Calculated properties

compound, system, theory, remark, result
"manganese cluster containing 6 atoms, supported on titanium(0001)", "best structure from the search, no reaction with the substrate", r2SCAN+rVV10, "this method missed its lab check; a larger cell may hold a lower, longer shape; the slab's magnetism may be an artefact; a cluster changed between flat and heaped in this method; its magnetic state differs between methods", ΔE for detaching one adatom to infinite separation on the surface 0.61 eV
4-atom Zn cluster on TiN(111) terminated by a complete NH layer at the positions of the next N layer, "best structure from the search, no reaction with the substrate", DFT-PBEsol, the same calculation in r2SCAN+rVV10 missed its lab check; includes a change of depth between the clusters; an idealized termination, ΔE for detaching one adatom to infinite separation on the surface 1.03 eV; reaction energy for dissociation into adsorbed fragments of 2 and 2 atoms 1.36 eV
"a 5-atom Zn cluster on Mo(110), with half a layer of O in threefold hollows (2×1)", "lowest form found, unreacted with the surface", r2SCAN+rVV10, "this method missed its lab check; a larger cell may hold a lower, longer shape; rests on an intact structure that is metastable against reacting with the surface; the flat form isn't level", ΔE for detaching one adatom to infinite separation on the surface 0.51 eV
a 6-atom Au cluster on monolayer MoSe2, "lowest form found, unreacted with the surface", r2SCAN+rVV10, this method missed its lab check; the program warned about an electronic state; the flat form isn't level, ΔE for detaching one adatom to infinite separation on the surface 2.29 eV
clean m-WO3(001) surface with an adsorbed Rh_3 cluster, "best structure from the search, no reaction with the substrate", r2SCAN+rVV10, this method missed its lab check; an atom lies within the surface; the flat form isn't level, ΔE for detaching one adatom to infinite separation on the surface 0.25 eV
a 5-atom Mo cluster on bare GaN(10-10), "lowest form found, unreacted with the surface", r2SCAN+rVV10, this method missed its lab check; the intact adatom is only metastable; rests on an intact structure that is metastable against reacting with the surface, ΔE for detaching one adatom to infinite separation on the surface 1.97 eV
a 6-atom Re cluster on monolayer h-BN, "lowest form found, unreacted with the surface", rev-vdW-DF2, the same calculation in r2SCAN+rVV10 missed its lab check; the program warned about an electronic state; a cluster changed between flat and heaped in this method; the flat form isn't level, ΔE for detaching one adatom to infinite separation on the surface 7.17 eV
Mg cluster (n = 4) deposited on α-cristobalite SiO2(101) with 4.9 Q³ (single) silanols per nm², "best structure from the search, no reaction with the substrate", DFT-PBEsol, the same calculation in r2SCAN+rVV10 missed its lab check; may include a change of the surface itself, ΔE for detaching one adatom to infinite separation on the surface 1.22 eV
"4-atom Ta cluster on CH3-terminated Si(111), with one CH3 per top-layer Si atom", "best structure from the search, no reaction with the substrate", DFT-PBEsol, the same calculation in r2SCAN+rVV10 missed its lab check; may include a change of the surface itself; includes a change of depth between the clusters; rests on an intact structure that is metastable against reacting with the surface, ΔE for detaching one adatom to infinite separation on the surface 5.76 eV